Q: What does HSE06 on r2SCAN geometries give for an O atom (bonded to 1 In, 2 Ga and 1 Zn; 3.29 Å from the defect) at an O vacancy holding one H (charge -1; as H on metal; the missing O was bonded to 1 In, 1 Ga and 1 Zn; nearest metals Ga at 1.8 Å, Zn at 2.1 Å, In at 2.6 Å, Zn at 2.7 Å and Zn at 3.3 Å) in amorphous InGaZnO4 (remark: such values missed their lab check; a learned potential made the glass; it may ionize in a larger cell; metals trap two of the electrons, and in HSE06 such forms are almost never as stable as charge +1; includes a lasting rearrangement of the glass)?
A: The ¹⁷O C_Q is -2.75 MHz.